Computed values

[AM05] orthorhombic PtSi [Pnma], (010) surface, 5.5 Å film: calculated VBM–CBM gap = 0.00 eV; vs lab value: bulk PtSi (B31, Pnma): band gap 0 eV (a metal, no gap)
[PET-MAD-S 1.6 (machine-learned potential)] Y4CaCdSe8 [F-43m]: isotropic shear modulus μ (Hill approximation) = 14.36 GPa, VRH-averaged elastic modulus E = 39.45 GPa, highest Gamma-point phonon wavenumber of the calculated cell = 226.7 1/cm, E_mix (ref. Y2CaSe4 and Y2CdSe4, both Fd-3m) = 3.929 meV per atom, Hill-averaged Poisson ratio = 0.373, polycrystalline longitudinal elastic wave velocity v_l = 3.959 km/s
[DFT-PBEsol] B₂NP [Cm, no. 8], zinc substituting for boron (site 4 of 6), 8.33% Zn substitution: lattice constant a = 11.48 Å, b = 2.814 Å, length of lattice vector c = 7.114 Å, mean separation between the doped site and its nearest neighbour (NN) = 1.936 Å, ΔV_atom/V_atom = 10.07 %
[PBE+D3] Si2CGe [R3m], neutral Si-on-Ge antisite (Si(Ge)), 28-atom simulation cell, with respect to the elemental phases: formation enthalpy = -0.42 eV
[DFT-PBE] CdZn5O6 [P3m1], Cu-on-Zn substitution (Cu(Zn)) (site 1 of 5), 1 out of 15: lattice constant a = 3.326 Å, length of lattice vector c = 16.30 Å, avg. dopant–NN distance (4 neighbors) = 2.009 Å, ΔV_atom/V_atom = -0.117 %
[DFT-PBEsol] hexagonal Laves phase YOs2, (10-10) facet, 13.6 Å thick film: work function Φ = 3.21 eV
[rVV10] MnTaSe2Te2 [P-6m2], Ni-on-Mn substitution (Ni(Mn)), 1 out of 4 (remark: not the ground state): substitutional energy = -0.07 eV
[DFT-r2SCAN] Cd6SnSb [P4/mmm]: formation energy per atom = 0.11 eV/atom
[HSE06@PBE] ordered Ge0.5Si0.5O2 [P21], (001) facet, 7.0 Å thick film: EA = 4.62 eV
[AM05] ilmenite-type sodium niobate, neutral Na-site vacancy (V(Na)), 40-atom simulation cell, with respect to the elemental phases (remark: doubtful: it includes the strain energy of another functional's geometry): formation enthalpy = 5.09 eV
[DFT (LDA)] GeSb2S4 [R3m], neutral Ge-on-Sb antisite (Ge(Sb)) (site 2 of 2), 28-atom simulation cell, with respect to the elemental phases (remark: doubtful: it includes the strain energy of another functional's geometry): formation enthalpy = -0.07 eV
[PET-OMat-S (machine-learned potential)] CdSnSb2 [R3m]: frequency of the lowest Γ-point optical mode (negative values denote imaginary frequencies) = 20.29 1/cm
[PET-OMAD-S (machine-learned potential)] Ba2InBi [Amm2], (110) surface, 5.4 Å film: surface energy per unit area = 0.37 J m⁻²
[PET-OMat-S (machine-learned potential)] In4AlSb5 [R3m], (11-20) surface, 9.1 Å film: surface energy per unit area = 0.37 J m⁻²
[DFT-PBEsol] InGaPSb [P3m1]: density of states within about 0.2 eV of the Fermi energy = 0.176 states/eV per atom
[DFT-PBE] rutile germanium dioxide, neutral O-site vacancy (V(O)), O-rich case, periodic cell with 24 atoms: formation enthalpy = 4.33 eV
[DFT-PBEsol] TaSi2 (tantalum disilicide), (001)-cut slab, ca. 8 Å thick (remark: doubtful): density of states at the Fermi level = 0.400 states/eV per atom
[PET-OMat-S (machine-learned potential)] BAlAsSb [Cm]: isotropic shear modulus μ (Hill approximation) = 44.19 GPa, VRH-averaged elastic modulus E = 109.5 GPa, highest Gamma-point phonon wavenumber of the calculated cell = 568.8 1/cm
[PBE+D3(BJ)] CdI2-type MgBr2 [P-3m1], Te substituting for Br, under -0.5% of biaxial strain in the (0001) plane, 1 in 18: lattice constant a = 3.795 Å, length of lattice vector c = 6.389 Å, avg. dopant–NN distance (3 neighbors) = 2.892 Å, ΔV_atom/V_atom = 1.687 %
[DFT-PBE] Na2HfWO6 [R-3]: D_calc = 6.793 g/cm^3, average nearest-neighbor distance = 2.049 Å, lattice constant a = 5.567 Å, length of lattice vector c = 13.78 Å, average distance from Na to its 3 nearest neighbors = 2.435 Å
[DFT-PBEsol] SrZrO2 [R3m] (remark: doubtful: the gap is so narrow that the bands may be inverted): hole effective mass (harmonic mean over directions) = 1.346 mₑ
[PBEsol+D3(BJ)] wurtzite AlSb [P63mc], (11-20) surface, 8.7 Å film: EA = 3.89 eV; vs lab value: AlSb (zincblende, F-43m): electron affinity 3.64 eV (298 K)
[vdW-DF-cx] ordered Sn0.5Ge0.5SSe, nanosheet (remark: doubtful): EA = 5.80 eV
[DFT-PBE] high-temperature lanthanum borate, (010) facet, 10.3 Å thick film: ionization potential = 6.42 eV